## Mo(N(CH3)2)4 adsorbed on Mo(321) precovered with 6.6 CO per nm², lateral cell area: 1.67 nm²
r²SCAN+rVV10//rev-vdW-DF2 results
remark: the same calculation in rev-vdW-DF2 missed its lab check on clean surfaces; the layer rearranges into a higher form than its reference, and a lower one may exist
adsorption energy (negative if bound): -3.00 eV

## hydroxyl-covered α-Al$_{2}$O$_{3}$(0001) surface bearing 15.3 bridging OH groups nm⁻², reaction O-H* + AlMe3 → O-AlMe2* + CH4 (first ligand exchange), lateral cell area of 1.37 nm²
ωB97M-V//r²SCAN+rVV10 results
remark: not checked against measurements
reaction energy (from the separated reactants to the separated products, at the best site found): -2.63 eV

## otherwise hydrogen-covered silicon (110) face, band of the bend of SiH bonded to three Si (8 modes per cell) beside the reacting site before the step GeCl4(g) → GeCl3* + Cl* (at two bonded surface atoms (bare Si and bare Si)), A$_{cell}$ = 1.3 nm²
DFT-PBEsol results
remark: not checked against measurements; rough, from few k-points
infrared intensity (per cell, summed over both in-plane directions): 2200 km/mol

## amorphous indium-gallium oxide (2:1 In:Ga), In atom (with a share of the trapped electrons; neighbours O at 2.12, 2.19, 2.20 and 2.27 Å; nearest metal In at 2.77 Å; 3.79 Å from the defect) at interstitial H (charge -1; as a hydroxyl; nearest metals In at 2.4 Å, In at 2.5 Å, In at 2.5 Å, In at 2.6 Å and Ga at 3.0 Å)
DFT-r2SCAN results
remark: such values missed their lab check, which had only other elements; a learned potential made the glass; metals trap two of the electrons, and in HSE06 such forms are almost never as stable as charge +1; includes a lasting rearrangement of the glass
quadrupole coupling C_Q of ¹¹⁵In: -195 MHz
field-gradient asymmetry η: 0.14

## TiN [Fm$\bar{3}$m, cubic], In incorporated on the N sublattice
RPBE on r²SCAN geometries results
remark: not checked against measurements
solution energy (against bulk In and N2): 10.44 eV

## heavily doped CdTe (F-43m) with 1.56% substitution of Cd by Li ([Li] = 2.3×10²⁰ cm⁻³), neutral dopants in a periodic supercell, undoped r2SCAN+rVV10 lattice parameters
DFT-r2SCAN results
remark: the same calculation in HSE06 missed its lab check
change from spin-orbit coupling in the optical effective mass (undoped host with as many holes in rigid bands): 2 %

## dehydrated a-SiO$_{2}$ (strained, exposed Si sites, 1.4 free OH nm⁻²), N atom (in C8H24N4Ta; bonded to 2 C and Ta; accepting an H bond from O; one of 4 alike) of reacted Ta(NMe2)5 (split into C8H24N4Ta (on O) and C2H6N (on Si)), adsorbate coverage of 0.69 per nm²
HSE06 ΔSCF on r²SCAN+rVV10 geometries results
remark: not checked against measurements; one small patch, and a learned potential made the glass; the surface is metastable, as it has a lower form; other products may be lower
core-level N 1s binding-energy shift (relative to N bonded to 2 C and Ta in gaseous Ta(NMe2)5, a mean over 5 such atoms): 0.60 eV

## the reaction CH2C(C)O* → CHC(C)O* + H* on Al/Ru-terminated RuAl(110)
harmonic transition-state theory on rev-vdW-DF2 results
remark: this method missed its lab check on barriers
log10 of the forward rate constant in s⁻¹ (200 °C): 2.3
log10 of the forward rate constant in s⁻¹ (300 °C): 4.1
log10 of the forward rate constant in s⁻¹ (400 °C): 5.5
log10 of the backward rate constant in s⁻¹ (300 °C, per site at unit coverages): 5.8